MgZn2SSe2 [#71] by r2SCAN meta-GGA -> volume 18.5 Å³/atom
Cd4Hg2STe5 [P3m1], -2% biaxial strain in the (0001) plane by r2SCAN meta-GGA -> volume 32.9 Å³/atom
CsMg4As3 [P4/mmm] by r2SCAN meta-GGA -> elastic tensor component C13 11.01 GPa, elastic tensor component C33 43.30 GPa, elastic tensor component C44 11.40 GPa, Poisson's ratio from the Hill-averaged bulk and shear moduli 0.224, longitudinal wave speed cL in a polycrystal 4.040 km s⁻¹, speed of sound (shear waves, polycrystal) 2.409 km s⁻¹
Pd2Ni2GeSi [P4mm] by DFT (PBEsol) -> bulk modulus 196 GPa
Li2LaBiSe2S2 [#10] by DFT (PBEsol) -> average high-frequency dielectric constant 8.422, mean long-wavelength refractive index 2.902
PtMnTe4 [#10] by vdW-DF-cx (remark: not the ground state; doubtful: it includes the strain energy of another functional's geometry) -> ΔHf -0.18 eV per atom
LaAu2ZnAl2 [#164] by SevenNet-0 (machine-learned potential) -> volume 20.3 Å³/atom
RbLiI2 [#63] by B3PW91 -> volume 41.7 Å³/atom